Formula	Space group	System	Functional	Remark	Result
LuPtIn	P-62m	r2SCAN structure	r2SCAN + spin-orbit coupling + Boltzmann transport with a constant mean free path	the same calculation in r2SCAN missed its lab check; so anisotropic that a polycrystal's value can lie far from the mean	normal Hall coefficient at 295 K (low field along a, negative for n-type conduction) 1.83 ×10⁻¹⁰ m³/C; low-field ordinary Hall coefficient R_H at 295 K for B ∥ c 5.66 ×10⁻¹⁰ m³/C; low-field ordinary Hall constant at 295 K, averaged over field directions (positive if hole-like) 3.11 ×10⁻¹⁰ m³/C
antiperovskite La3AlC	-	structure optimized with r2SCAN	r2SCAN + spin-orbit coupling + Boltzmann transport with a constant mean free path	the same calculation in r2SCAN missed its lab check	low-field ordinary Hall constant at 295 K (positive if hole-like) 6.53 ×10⁻¹⁰ m³/C
monoclinic nickel gold silicide Ni4Au2Si7	#12	r2SCAN-relaxed structure, b < c < a	LAK + Boltzmann transport with a constant mean free path	the same calculation in r2SCAN missed its lab check; so anisotropic that a polycrystal's value can lie far from the mean	low-field ordinary Hall constant at 295 K, averaged over field directions (positive if hole-like) 8.66 ×10⁻¹⁰ m³/C
LaMo6S8	R-3	r2SCAN structure	LAK + Boltzmann transport with a constant relaxation time	the same calculation in r2SCAN missed its lab check on Hall coefficients for a constant mean free path; so anisotropic that a polycrystal's value can lie far from the mean	normal Hall coefficient at 295 K (low field along a, negative for n-type conduction) 11.2 ×10⁻¹⁰ m³/C; low-field ordinary Hall coefficient R_H at 295 K for B ∥ c 53.7 ×10⁻¹⁰ m³/C; low-field ordinary Hall constant at 295 K, averaged over field directions (positive if hole-like) 25.4 ×10⁻¹⁰ m³/C
1T-CoTe2	-	structure optimized with r2SCAN	r2SCAN + spin-orbit coupling + Boltzmann transport with a constant mean free path	the same calculation in r2SCAN missed its lab check; without dispersion, so weakly bound layers or chains may lie too far apart; so anisotropic that a polycrystal's value can lie far from the mean	normal Hall coefficient at 295 K (low field along a, negative for n-type conduction) 2.51 ×10⁻¹⁰ m³/C; low-field ordinary Hall coefficient R_H at 295 K for B ∥ c 4.26 ×10⁻¹⁰ m³/C; low-field ordinary Hall constant at 295 K, averaged over field directions (positive if hole-like) 3.09 ×10⁻¹⁰ m³/C
LiSr2Ge3	Fmmm	r2SCAN structure, axes a < b < c	LAK + Boltzmann transport with a constant relaxation time	the same calculation in r2SCAN missed its lab check on Hall coefficients for a constant mean free path; the mean Hall coefficient's sign depends on the scattering that is assumed; so anisotropic that a polycrystal's value can lie far from the mean	normal Hall coefficient at 295 K (low field along a, negative for n-type conduction) -4.31 ×10⁻¹⁰ m³/C; low-field ordinary Hall constant at 295 K for a field applied along the b direction (positive if hole-like) -19.0 ×10⁻¹⁰ m³/C; low-field ordinary Hall coefficient R_H at 295 K for B ∥ c 57.9 ×10⁻¹⁰ m³/C; low-field ordinary Hall constant at 295 K, averaged over field directions (positive if hole-like) 11.6 ×10⁻¹⁰ m³/C
hexagonal tungsten nickel phosphide WNiP	#189	structure optimized with r2SCAN	HSE06 + Boltzmann transport with a constant mean free path	the same calculation in r2SCAN missed its lab check	normal Hall coefficient at 295 K (low field along a, negative for n-type conduction) -4.72 ×10⁻¹⁰ m³/C; low-field ordinary Hall coefficient R_H at 295 K for B ∥ c -3.52 ×10⁻¹⁰ m³/C; low-field ordinary Hall constant at 295 K, averaged over field directions (positive if hole-like) -4.32 ×10⁻¹⁰ m³/C
orthorhombic CaRhIn intermetallic	#62	r²SCAN geometry, b < a < c setting	r2SCAN + spin-orbit coupling + Boltzmann transport with a constant relaxation time	the same calculation in r2SCAN missed its lab check on Hall coefficients for a constant mean free path; a component's sign depends on the scattering that is assumed	normal Hall coefficient at 295 K (low field along a, negative for n-type conduction) 0.239 ×10⁻¹⁰ m³/C; low-field ordinary Hall constant at 295 K for a field applied along the b direction (positive if hole-like) -3.70 ×10⁻¹⁰ m³/C; low-field ordinary Hall coefficient R_H at 295 K for B ∥ c 0.401 ×10⁻¹⁰ m³/C; low-field ordinary Hall constant at 295 K, averaged over field directions (positive if hole-like) -1.02 ×10⁻¹⁰ m³/C
orthorhombic Cu3SbS4	#31	r2SCAN-relaxed structure, c < b < a	PBEsol + Boltzmann transport with a constant mean free path	the same calculation in r2SCAN missed its lab check; its Fermi surface is small, so slight doping could change this greatly; it has a gap, or nearly one, in some functional, so may be no metal	normal Hall coefficient at 295 K (low field along a, negative for n-type conduction) 45.4 ×10⁻¹⁰ m³/C; low-field ordinary Hall constant at 295 K for a field applied along the b direction (positive if hole-like) -31.4 ×10⁻¹⁰ m³/C; low-field ordinary Hall coefficient R_H at 295 K for B ∥ c -127 ×10⁻¹⁰ m³/C; low-field ordinary Hall constant at 295 K, averaged over field directions (positive if hole-like) -37.7 ×10⁻¹⁰ m³/C
YCu	Pm-3m	-	PBEsol + Boltzmann transport with electron-phonon scattering	the same calculation in r2SCAN missed its lab check on Hall coefficients for a constant mean free path	low-field ordinary Hall constant at 295 K (positive if hole-like) 1.84 ×10⁻¹⁰ m³/C; μ_Hall (T = 295 K, e-ph scattering only) 11 cm²/(V s)
tetragonal SrMgIn3 intermetallic	#119	structure optimized with r2SCAN	LAK + Boltzmann transport with a constant mean free path	the same calculation in r2SCAN missed its lab check; so anisotropic that a polycrystal's value can lie far from the mean	normal Hall coefficient at 295 K (low field along a, negative for n-type conduction) -1.44 ×10⁻¹⁰ m³/C; low-field ordinary Hall coefficient R_H at 295 K for B ∥ c -0.532 ×10⁻¹⁰ m³/C; low-field ordinary Hall constant at 295 K, averaged over field directions (positive if hole-like) -1.13 ×10⁻¹⁰ m³/C
WC-type NbN	-	structure optimized with r2SCAN	r2SCAN + Boltzmann transport with a constant mean free path	this method missed its lab check	normal Hall coefficient at 295 K (low field along a, negative for n-type conduction) 52.7 ×10⁻¹⁰ m³/C; low-field ordinary Hall coefficient R_H at 295 K for B ∥ c 35.1 ×10⁻¹⁰ m³/C; low-field ordinary Hall constant at 295 K, averaged over field directions (positive if hole-like) 46.8 ×10⁻¹⁰ m³/C
Y3InC	Pm-3m	r2SCAN structure	PBEsol + Boltzmann transport with a constant relaxation time	the same calculation in r2SCAN missed its lab check on Hall coefficients for a constant mean free path; its Fermi surface is small, so slight doping could change this greatly	low-field ordinary Hall constant at 295 K (positive if hole-like) -443 ×10⁻¹⁰ m³/C
tetragonal yttrium telluride YTe2	#129	structure optimized with r2SCAN	HSE06 + Boltzmann transport with a constant mean free path	the same calculation in r2SCAN missed its lab check; without dispersion, so weakly bound layers or chains may lie too far apart; may not be converged; so anisotropic that a polycrystal's value can lie far from the mean; numerically unsure, as it hardly conducts in one direction	normal Hall coefficient at 295 K (low field along a, negative for n-type conduction) -4.44 ×10⁻¹⁰ m³/C; low-field ordinary Hall coefficient R_H at 295 K for B ∥ c 0.000 ×10⁻¹⁰ m³/C; low-field ordinary Hall constant at 295 K, averaged over field directions (positive if hole-like) -2.96 ×10⁻¹⁰ m³/C
orthorhombic LaPdSn2 intermetallic	#63	r2SCAN-relaxed structure, a < c < b	r2SCAN + Boltzmann transport with a constant mean free path	this method missed its lab check; a component's sign depends on the scattering that is assumed; so anisotropic that a polycrystal's value can lie far from the mean	normal Hall coefficient at 295 K (low field along a, negative for n-type conduction) 7.59 ×10⁻¹⁰ m³/C; low-field ordinary Hall constant at 295 K for a field applied along the b direction (positive if hole-like) 1.62 ×10⁻¹⁰ m³/C; low-field ordinary Hall coefficient R_H at 295 K for B ∥ c -0.172 ×10⁻¹⁰ m³/C; low-field ordinary Hall constant at 295 K, averaged over field directions (positive if hole-like) 3.01 ×10⁻¹⁰ m³/C
monoclinic barium copper nitride BaCuN	#15	r2SCAN-relaxed structure, b < c < a	PBEsol + Boltzmann transport with a constant mean free path	the same calculation in r2SCAN missed its lab check; its Fermi surface is small, so slight doping could change this greatly; it has a gap, or nearly one, in some functional, so may be no metal; so anisotropic that a polycrystal's value can lie far from the mean	low-field ordinary Hall constant at 295 K, averaged over field directions (positive if hole-like) -40.7 ×10⁻¹⁰ m³/C
orthorhombic barium ruthenium germanide BaRu2Ge2	#70	r2SCAN-relaxed structure, a < b < c	LAK + Boltzmann transport with a constant relaxation time	the same calculation in r2SCAN missed its lab check on Hall coefficients for a constant mean free path; the mean Hall coefficient's sign depends on the scattering that is assumed; so anisotropic that a polycrystal's value can lie far from the mean	normal Hall coefficient at 295 K (low field along a, negative for n-type conduction) 16.0 ×10⁻¹⁰ m³/C; low-field ordinary Hall constant at 295 K for a field applied along the b direction (positive if hole-like) -5.98 ×10⁻¹⁰ m³/C; low-field ordinary Hall coefficient R_H at 295 K for B ∥ c -30.4 ×10⁻¹⁰ m³/C; low-field ordinary Hall constant at 295 K, averaged over field directions (positive if hole-like) -6.77 ×10⁻¹⁰ m³/C
rock salt YSe	#225	structure optimized with r2SCAN	LAK + Boltzmann transport with a constant mean free path	the same calculation in r2SCAN missed its lab check; the lattice has imaginary phonons at 295 K in one or more functionals	low-field ordinary Hall constant at 295 K (positive if hole-like) -2.39 ×10⁻¹⁰ m³/C
tetragonal Hf2Pd intermetallic	#139	structure optimized with r2SCAN	PBEsol + Boltzmann transport with a constant relaxation time	the same calculation in r2SCAN missed its lab check on Hall coefficients for a constant mean free path	normal Hall coefficient at 295 K (low field along a, negative for n-type conduction) 2.11 ×10⁻¹⁰ m³/C; low-field ordinary Hall coefficient R_H at 295 K for B ∥ c -2.02 ×10⁻¹⁰ m³/C; low-field ordinary Hall constant at 295 K, averaged over field directions (positive if hole-like) 0.732 ×10⁻¹⁰ m³/C
rock salt PdH	-	structure optimized with r2SCAN	LAK + Boltzmann transport with a constant mean free path	the same calculation in r2SCAN missed its lab check; the lattice has imaginary phonons at 295 K in one or more functionals	low-field ordinary Hall constant at 295 K (positive if hole-like) -0.238 ×10⁻¹⁰ m³/C
hexagonal ZrRhSn intermetallic	#189	structure optimized with r2SCAN	LAK + Boltzmann transport with a constant relaxation time	the same calculation in r2SCAN missed its lab check on Hall coefficients for a constant mean free path; so anisotropic that a polycrystal's value can lie far from the mean; numerically unsure, as it hardly conducts in one direction	normal Hall coefficient at 295 K (low field along a, negative for n-type conduction) 12.0 ×10⁻¹⁰ m³/C; low-field ordinary Hall coefficient R_H at 295 K for B ∥ c 20.8 ×10⁻¹⁰ m³/C; low-field ordinary Hall constant at 295 K, averaged over field directions (positive if hole-like) 15.0 ×10⁻¹⁰ m³/C
cubic Laves phase LuIr2	-	structure optimized with r2SCAN	r2SCAN + Boltzmann transport with a constant mean free path	this method missed its lab check; the mean Hall coefficient's sign depends on the scattering that is assumed; the bands' parts of the mean Hall coefficient nearly cancel, so unequal scattering could change even its sign	low-field ordinary Hall constant at 295 K (positive if hole-like) 4.09 ×10⁻¹⁰ m³/C
hexagonal ZrRe2 intermetallic	#194	structure optimized with r2SCAN	r2SCAN + spin-orbit coupling + Boltzmann transport with a constant mean free path	the same calculation in r2SCAN missed its lab check	normal Hall coefficient at 295 K (low field along a, negative for n-type conduction) -1.56 ×10⁻¹⁰ m³/C; low-field ordinary Hall coefficient R_H at 295 K for B ∥ c 1.71 ×10⁻¹⁰ m³/C; low-field ordinary Hall constant at 295 K, averaged over field directions (positive if hole-like) -0.470 ×10⁻¹⁰ m³/C
monoclinic PdBi intermetallic	#14	r2SCAN-relaxed structure, a < c < b	r2SCAN + Boltzmann transport with a constant mean free path	this method missed its lab check; the bands' parts of the mean Hall coefficient nearly cancel, so unequal scattering could change even its sign	low-field ordinary Hall constant at 295 K, averaged over field directions (positive if hole-like) 0.339 ×10⁻¹⁰ m³/C
MgIr3Si7	R-3c	r2SCAN structure	r2SCAN + Boltzmann transport with a constant relaxation time	this method missed its lab check on Hall coefficients for a constant mean free path	normal Hall coefficient at 295 K (low field along a, negative for n-type conduction) 7.84 ×10⁻¹⁰ m³/C; low-field ordinary Hall coefficient R_H at 295 K for B ∥ c 9.86 ×10⁻¹⁰ m³/C; low-field ordinary Hall constant at 295 K, averaged over field directions (positive if hole-like) 8.51 ×10⁻¹⁰ m³/C
cubic magnesium rhodium phosphide Mg4Rh7P6	#229	structure optimized with r2SCAN	HSE06 + Boltzmann transport with a constant relaxation time	the same calculation in r2SCAN missed its lab check on Hall coefficients for a constant mean free path	low-field ordinary Hall constant at 295 K (positive if hole-like) 10.6 ×10⁻¹⁰ m³/C
YAlGe	Cmcm	r2SCAN structure, axes a < c < b	HSE06 + Boltzmann transport with a constant mean free path	the same calculation in r2SCAN missed its lab check; a component's sign depends on the scattering that is assumed; so anisotropic that a polycrystal's value can lie far from the mean	normal Hall coefficient at 295 K (low field along a, negative for n-type conduction) 0.833 ×10⁻¹⁰ m³/C; low-field ordinary Hall constant at 295 K for a field applied along the b direction (positive if hole-like) 0.244 ×10⁻¹⁰ m³/C; low-field ordinary Hall coefficient R_H at 295 K for B ∥ c 11.1 ×10⁻¹⁰ m³/C; low-field ordinary Hall constant at 295 K, averaged over field directions (positive if hole-like) 4.07 ×10⁻¹⁰ m³/C
tetragonal lanthanum iridium boride LaIr4B4	#86	structure optimized with r2SCAN	PBEsol + Boltzmann transport with a constant relaxation time	the same calculation in r2SCAN missed its lab check on Hall coefficients for a constant mean free path; so anisotropic that a polycrystal's value can lie far from the mean	normal Hall coefficient at 295 K (low field along a, negative for n-type conduction) 2.92 ×10⁻¹⁰ m³/C; low-field ordinary Hall coefficient R_H at 295 K for B ∥ c -27.2 ×10⁻¹⁰ m³/C; low-field ordinary Hall constant at 295 K, averaged over field directions (positive if hole-like) -7.10 ×10⁻¹⁰ m³/C
LaAg2	Imma	r2SCAN structure, axes a < b < c	r2SCAN + spin-orbit coupling + Boltzmann transport with a constant relaxation time	the same calculation in r2SCAN missed its lab check on Hall coefficients for a constant mean free path; a component's sign depends on the scattering that is assumed	normal Hall coefficient at 295 K (low field along a, negative for n-type conduction) -2.53 ×10⁻¹⁰ m³/C; low-field ordinary Hall constant at 295 K for a field applied along the b direction (positive if hole-like) -0.334 ×10⁻¹⁰ m³/C; low-field ordinary Hall coefficient R_H at 295 K for B ∥ c 0.361 ×10⁻¹⁰ m³/C; low-field ordinary Hall constant at 295 K, averaged over field directions (positive if hole-like) -0.834 ×10⁻¹⁰ m³/C
tetragonal Zr2Au2In intermetallic	#127	structure optimized with r2SCAN	LAK + Boltzmann transport with a constant mean free path	the same calculation in r2SCAN missed its lab check; a component's sign depends on the scattering that is assumed; so anisotropic that a polycrystal's value can lie far from the mean	normal Hall coefficient at 295 K (low field along a, negative for n-type conduction) 2.26 ×10⁻¹⁰ m³/C; low-field ordinary Hall coefficient R_H at 295 K for B ∥ c -3.60 ×10⁻¹⁰ m³/C; low-field ordinary Hall constant at 295 K, averaged over field directions (positive if hole-like) 0.307 ×10⁻¹⁰ m³/C
C14 MoBe2	P63/mmc	r2SCAN structure	HSE06 + Boltzmann transport with a constant relaxation time	the same calculation in r2SCAN missed its lab check on Hall coefficients for a constant mean free path; the mean Hall coefficient's sign depends on the scattering that is assumed	normal Hall coefficient at 295 K (low field along a, negative for n-type conduction) -4.97 ×10⁻¹⁰ m³/C; low-field ordinary Hall coefficient R_H at 295 K for B ∥ c 2.13 ×10⁻¹⁰ m³/C; low-field ordinary Hall constant at 295 K, averaged over field directions (positive if hole-like) -2.61 ×10⁻¹⁰ m³/C
monoclinic Hg2AsF6	#12	r2SCAN-relaxed structure, a < c < b	PBEsol + Boltzmann transport with a constant relaxation time	the same calculation in r2SCAN missed its lab check on Hall coefficients for a constant mean free path; without dispersion, so weakly bound layers or chains may lie too far apart; so anisotropic that a polycrystal's value can lie far from the mean; numerically unsure, as it hardly conducts in one direction	low-field ordinary Hall constant at 295 K, averaged over field directions (positive if hole-like) 11.1 ×10⁻¹⁰ m³/C